First-principles data

formula; space group; system; method; Seebeck coefficient with 10²⁰ holes per cm³ at 600 K from the bands alone [μV/K]; conductivity mass with 10²⁰ holes per cm³ at 600 K [mₑ]; complexity factor with 10²⁰ holes per cm³ at 600 K; peak power factor with holes at 600 K for 10 fs [μW/(cm K²)]; peak power factor with holes at 600 K for 10 fs along the best axis [μW/(cm K²)]; ratio of the best axis's peak power factor with holes at 600 K to the worst axis's at that doping
BiSbI2; C2/m; temperature: 600, bands: hse06, doping: 20; Boltzmann transport at a constant relaxation time (r2SCAN's bands fitted to HSE06's, with spin-orbit coupling); 165; 0.88; 0.8; 8.8; 16.1; 5.2
cotunnite-type PbBr2; -; temperature: 600, bands: hse06, doping: 20; Boltzmann transport at a constant relaxation time (r2SCAN's bands fitted to HSE06's, with spin-orbit coupling); 422; 4.08; 1.9; 33.4; 46.4; 1.8